First-principles data

[SCAN] willemite-II Si3N4 (space group I-43d) (remark: doubtful: it includes the strain energy of another functional's geometry): total-energy difference E − E_P63/m = 98.81 meV atom⁻¹